DFT results

cubic BiPbAu4 (#216) by MACE-MPA-0 (machine-learned potential) -> VRH shear modulus G 13.76 GPa, Hill Young's modulus E_H 39.06 GPa, single-crystal elastic constant C11 92.60 GPa, single-crystal elastic constant C12 74.50 GPa, single-crystal elastic constant C44 18.23 GPa, VRH Poisson's ratio 0.419
hexagonal VTl2CS (#187) by DFT (PBEsol) -> unit-cell parameter a 3.466 Å, unit cell dimension c 9.315 Å, ρ_calc 8.634 g/cm³, ⟨d_NN⟩ 2.451 Å